When an O atom (neighbours Ga at 1.84 Å (which has 4 O), Zn at 1.93 Å (4 O), Zn at 2.05 Å (4 O); 2.95 Å from the defect) at an O vacancy (charge 0; the missing O was bonded to 1 Ga and 3 Zn; nearest metals Zn at 1.7 Å, Zn at 1.8 Å, Ga at 1.8 Å, Zn at 2.6 Å and In at 3.4 Å) in amorphous InGaZnO4 is calculated with LAK on r2SCAN geometries (remark: such values missed their lab check; a learned potential made the glass), the ¹⁷O quadrupolar coupling constant C_Q is -3.16 MHz and the quadrupole asymmetry parameter η is 0.74.

When an O atom (bonded to 2 In, 1 Ga and 1 Zn; 3.47 Å from the defect) at interstitial H (charge -1; as a hydroxyl; nearest metals Ga at 2.3 Å, In at 2.4 Å, In at 2.6 Å, Zn at 2.7 Å and In at 2.9 Å) in amorphous InGaZnO_x (In/Ga/Zn molar ratio 2/1/2) is calculated with DFT-r2SCAN (remark: such values missed their lab check; a learned potential made the glass; metals trap two of the electrons, and in HSE06 such forms are almost never as stable as charge +1), the ¹⁷O quadrupolar coupling constant C_Q is -2.98 MHz and the quadrupole asymmetry parameter η is 0.84.

When an O atom (bonded to 2 In, 1 Ga and 1 Zn; 3.38 Å from the defect) at interstitial H (charge -1; as H on metal; nearest metals In at 1.7 Å, Ga at 2.6 Å, Zn at 2.7 Å, Ga at 2.8 Å and Zn at 3.1 Å) in amorphous InGaZnO_x (In/Ga/Zn molar ratio 2/1/3) is calculated with DFT-r2SCAN (remark: such values missed their lab check; a learned potential made the glass; usually not the lowest form at this charge; includes a lasting rearrangement of the glass), the ¹⁷O quadrupolar coupling constant C_Q is 1.28 MHz and the quadrupole asymmetry parameter η is 0.84.

We ran DFT-r2SCAN on an O atom (bonded to 1 In and 3 Zn; 3.90 Å from the defect) at an O vacancy holding one H (charge -1; as H on metal; the missing O was bonded to 4 In; nearest metals In at 1.7 Å, In at 2.2 Å, In at 2.3 Å, In at 2.6 Å and In at 3.7 Å) in amorphous InGaZnO_x (In/Ga/Zn molar ratio 5/1/6) (remark: such values missed their lab check; a learned potential made the glass; it may ionize in a larger cell; metals trap two of the electrons, and in HSE06 such forms are almost never as stable as charge +1; the sign means little, as η is near 1) and found that its ¹⁷O quadrupolar coupling constant C_Q is -1.99 MHz and its quadrupole asymmetry parameter η is 1.

We ran DFT-r2SCAN on an O atom (neighbours Ga at 1.87 Å (which has 4 O), Ga at 1.99 Å (4 O), Zn at 2.06 Å (4 O), Zn at 2.12 Å (4 O); 2.55 Å from the defect) at an O vacancy holding one H (charge +1; as H on metal; the missing O was bonded to 2 In, 1 Ga and 1 Zn; nearest metals In at 2.1 Å, Zn at 2.2 Å, In at 2.2 Å, Ga at 2.5 Å and Zn at 3.0 Å) in amorphous InGaZnO_x (In/Ga/Zn molar ratio 2/1/1) (remark: such values missed their lab check; a learned potential made the glass) and found that its ¹⁷O quadrupolar coupling constant C_Q is -2.97 MHz and its quadrupole asymmetry parameter η is 0.60.

We ran HSE06 on r2SCAN geometries on an O atom (of a hydroxyl; neighbours Zn at 2.14 Å (which has 5 O), In at 2.18 Å (6 O), In at 2.37 Å (6 O); H at 0.967 Å; 0.97 Å from the defect) at interstitial H (charge +1; as a hydroxyl; nearest metals Zn at 2.5 Å, Zn at 2.6 Å, In at 2.7 Å, In at 2.8 Å and Ga at 2.9 Å) in amorphous InGaZnO_x (In/Ga/Zn molar ratio 1/1/2) (remark: such values missed their lab check; a learned potential made the glass; includes a lasting rearrangement of the glass) and found that its ¹⁷O quadrupolar coupling constant C_Q is -6.74 MHz and its quadrupole asymmetry parameter η is 0.45.

We ran LAK on r2SCAN geometries on an O atom (of a hydroxyl; neighbours In at 2.10 Å (which has 6 O), In at 2.17 Å (5 O); H at 0.966 Å; 0.97 Å from the defect) at interstitial H (charge -1; as a hydroxyl; nearest metals In at 2.4 Å, In at 2.5 Å, In at 2.6 Å, Ga at 2.8 Å and In at 3.1 Å) in amorphous indium-gallium oxide (2:1 In:Ga) (remark: such values missed their lab check; a learned potential made the glass; the structure isn't a minimum in HSE06; it may ionize in a larger cell; metals trap two of the electrons, and in HSE06 such forms are almost never as stable as charge +1) and found that its ¹⁷O quadrupolar coupling constant C_Q is -6.70 MHz and its quadrupole asymmetry parameter η is 0.48.

We ran DFT-r2SCAN on an O atom (bonded to 3 Ga; 3.17 Å from the defect) at interstitial H (charge -1; as a hydroxyl; nearest metals Ga at 2.5 Å, Ga at 2.5 Å, Ga at 2.6 Å, Ga at 2.7 Å and Ga at 2.7 Å) in Ga2O3 in the amorphous state (remark: such values missed their lab check; a learned potential made the glass; metals trap two of the electrons, and in HSE06 such forms are almost never as stable as charge +1; includes a lasting rearrangement of the glass) and found that its ¹⁷O quadrupolar coupling constant C_Q is 5.70 MHz and its quadrupole asymmetry parameter η is 0.27.

When an O atom (bonded to 1 In, 1 Ga and 2 Zn; 3.59 Å from the defect) at interstitial H (charge -1; as H on metal; nearest metals In at 1.8 Å, In at 2.0 Å, Ga at 2.1 Å, In at 2.6 Å and In at 3.5 Å) in amorphous InGaZnO_x (In/Ga/Zn molar ratio 4/2/3) is calculated with HSE06 on r2SCAN geometries (remark: such values missed their lab check; a learned potential made the glass; usually not the lowest form at this charge), the ¹⁷O quadrupolar coupling constant C_Q is 2.95 MHz.